r2SCAN+rVV10 predicts that Cu₂ZnGeS₄(001) covered by TbHg(100) (remark: this method failed a lab check: work of separation) has a W$_{sep}$ of 2.83 J m⁻².
r2SCAN+rVV10 with HSE06 band edges gives the LiBr(110)/Nb$_{2}$O$_{5}$(100) heterointerface a VBO (LiBr relative to Nb$_{2}$O$_{5}$) of 2.02 eV and a CBO (LiBr relative to Nb$_{2}$O$_{5}$) of 4.04 eV.
r2SCAN+rVV10 gives the Ti(0001)/cubic BN(110) interface (remark: this method failed a lab check: work of separation) a W$_{sep}$ of 3.85 J m⁻².
r2SCAN meta-GGA predicts that Te in place of Si at the interface of Ti5Si3(10-11) on Si(001) (1.69×10¹⁴ per cm²) (remark: a lone dopant may differ; an idealized interface; this method failed its lab check) has a change in n-type Schottky barrier height (doped − undoped) of 0.06 eV.
r2SCAN with HSE06 band edges predicts that the a-HfO$_{2}$/largely disordered HfPt interface, interfacial oxygen 7 nm⁻² (remark: a learned potential made the glass; doubtful) has a p-type barrier height of 4.132 eV.
r2SCAN+rVV10 gives the Cr(111)/NbSi$_{2}$(0001) interface a W$_{sep}$ of 3.87 J m⁻², a minimum distance across the interface d$_{min}$ of 2.34 Å and a contact potential across the interface of -0.41 eV.
r2SCAN meta-GGA gives ZrSi2 on GaP(110) an interfacial energy of 0.56 J m⁻².
r2SCAN+rVV10 with HSE06 band edges gives a NbAs$_{2}$(001)/InGaAs$_{2}$(112) [zincblende (110)] stack (remark: this method failed a lab check: a barrier's change between two metals on one substrate) an n-type barrier height of 0.08 eV and a p-type barrier height of 0.48 eV.
r2SCAN+rVV10 with HSE06 band edges predicts that R-3m LiRhO2(0001) on F-43m AlP(110) has a VBO (LiRhO$_{2}$ relative to AlP) of -0.92 eV and a CBO (LiRhO$_{2}$ relative to AlP) of 0.20 eV.
r2SCAN+rVV10 with HSE06 band edges predicts that I-42d AgGaTe2(110) on I-42d AgAlTe2(110) (remark: not checked against measurements) has a VBO (AgGaTe$_{2}$ relative to AgAlTe$_{2}$) of 0.28 eV and a CBO (AgGaTe$_{2}$ relative to AgAlTe$_{2}$) of -0.62 eV.
r2SCAN+rVV10 with HSE06 band edges predicts that P-4m2 Ga2AsP(112) [zincblende (110)] on P-4m2 AlGaAs2(112) [zincblende (110)], fit 3 (remark: not checked against measurements) has a VBO (Ga$_{2}$AsP relative to AlGaAs$_{2}$) of 0.08 eV and a CBO (Ga$_{2}$AsP relative to AlGaAs$_{2}$) of 0.09 eV.
HSE06 + SOC gives the junction between Si$_{0.75}$Ge$_{0.25}$ and Si$_{0.875}$Sn$_{0.125}$, pseudomorphic on Si(110) a CBO (Si$_{0.875}$Sn$_{0.125}$ relative to Si$_{0.75}$Ge$_{0.25}$) of -0.281 eV, a VBO (Si$_{0.75}$Ge$_{0.25}$ relative to Si$_{0.875}$Sn$_{0.125}$) of -0.256 eV, a calculated bandgap of Si$_{0.75}$Ge$_{0.25}$ of 0.907 eV and a calculated bandgap of Si$_{0.875}$Sn$_{0.125}$ of 0.370 eV.